{"formula": "gas-phase reaction InCl2(NHEt) → InCl2 + NHEt", "xc": "PBE0-D3(BJ)", "In-N bond distance to the departing ligand in the reactant complex [Å]": 1.999, "cumulative Wiberg-Mayer bond order of the leaving ligand to the remaining fragment": 0.95, "reciprocal of the compliance constant of the bond that breaks [N/m]": 253, "Bader charge of the leaving ligand in the reactant [e]": -0.44, "De to unrelaxed fragments [kJ/mol]": 265}
{"formula": "gas-phase reaction InMe2(NHtBu) → InMe2 + NHtBu", "xc": "PBE0-D3(BJ)", "In-N bond distance to the departing ligand in the reactant complex [Å]": 2.030, "cumulative Wiberg-Mayer bond order of the leaving ligand to the remaining fragment": 0.97, "reciprocal of the compliance constant of the bond that breaks [N/m]": 273, "Bader charge of the leaving ligand in the reactant [e]": -0.56, "De to unrelaxed fragments [kJ/mol]": 300}
{"formula": "gas-phase reaction InMe3(NMe3) → InMe3 + NMe3", "xc": "PBE0-D3(BJ)", "In-N bond distance to the departing ligand in the reactant complex [Å]": 2.434, "cumulative Wiberg-Mayer bond order of the leaving ligand to the remaining fragment": 0.30, "reciprocal of the compliance constant of the bond that breaks [N/m]": 57, "Bader charge of the leaving ligand in the reactant [e]": 0.09, "De to unrelaxed fragments [kJ/mol]": 93}
{"formula": "gas-phase reaction InCl2(NHMe) → InCl2 + NHMe", "xc": "PBE0-D3(BJ)", "In-N bond distance to the departing ligand in the reactant complex [Å]": 1.987, "cumulative Wiberg-Mayer bond order of the leaving ligand to the remaining fragment": 0.96, "reciprocal of the compliance constant of the bond that breaks [N/m]": 258, "Bader charge of the leaving ligand in the reactant [e]": -0.46, "De to unrelaxed fragments [kJ/mol]": 258}